1. SnAlLiSc (Pmmm), keeping the ScAgAlSn lattice: GGA-PBEsol isotropic aggregate V_S 3.377 km s⁻¹, Debye temperature (elastic) 416.0 K
2. AuSnSb (F-43m): r²SCAN isotropic aggregate V_S 1.012 km s⁻¹, Debye temperature (elastic) 115.6 K
3. Mn₄YBaP₄ (P4/mmm): DFT-LDA (remark: doubtful) isotropic aggregate V_S 3.311 km s⁻¹, Debye temperature (elastic) 440.2 K
4. Al₄InN₄As (I4̄): GGA-PBEsol isotropic aggregate V_S 4.149 km s⁻¹, Debye temperature (elastic) 581.5 K
5. CuTa (Cmcm): HSE isotropic aggregate V_S 1.873 km s⁻¹, Debye temperature (elastic) 254.9 K
6. ZnCo₂Lu₃ (P4/mmm): GGA-PBEsol isotropic aggregate V_S 2.176 km s⁻¹, Debye temperature (elastic) 276.3 K
7. SrPtH4 (Immm): DFT-LDA isotropic aggregate V_S 1.816 km s⁻¹, Debye temperature (elastic) 268.7 K
8. SnNi₅Mg (P4/mmm), keeping the MgPd₅Sn lattice: GGA-PBEsol isotropic aggregate V_S 1.921 km s⁻¹, Debye temperature (elastic) 249.1 K
9. PbCaSrBaSe₄ (P1): PET-MAD-S 1.6+D3(BJ) (machine-learned potential) isotropic aggregate V_S 2.338 km s⁻¹, Debye temperature (elastic) 248.1 K
10. BaZnGa2Ge (F222), F222 order: PET-OMat-S (machine-learned potential) isotropic aggregate V_S 2.003 km s⁻¹, Debye temperature (elastic) 233.3 K
11. LiGaSnSe4 (Ama2): PET-OMAD-S (machine-learned potential) isotropic aggregate V_S 1.662 km s⁻¹, Debye temperature (elastic) 187.4 K
12. LiK₂P (Cmcm): GGA-PBEsol isotropic aggregate V_S 2.438 km s⁻¹, Debye temperature (elastic) 266.6 K
13. InCdAg₃Au₄ (P1̄), P1̄-type order, 100% pairs of dissimilar atoms: PET-OMat-S (machine-learned potential) isotropic aggregate V_S 1.186 km s⁻¹, Debye temperature (elastic) 151.2 K
14. Mn₂WNb (P4/mmm), P4/mmm-type order, 67% pairs of dissimilar atoms: MACE-MPA-0 (machine-learned potential) isotropic aggregate V_S 2.667 km s⁻¹, Debye temperature (elastic) 371.4 K
15. BaCo3Cu2 (P6/mmm): r²SCAN isotropic aggregate V_S 1.997 km s⁻¹, Debye temperature (elastic) 265.2 K
16. In₃Y₂Ce (P4/mmm): GGA-PBEsol isotropic aggregate V_S 2.038 km s⁻¹, Debye temperature (elastic) 229.6 K